Computed values

SrIn₂As₂ (P6₃/mmc, #194) was studied in r2SCAN+rVV10, where its V/N equals 28.1 A^3/atom.

CuMnO2 (C2/m) was studied in DFT (r2SCAN), where its calculated band gap equals 0.90 eV.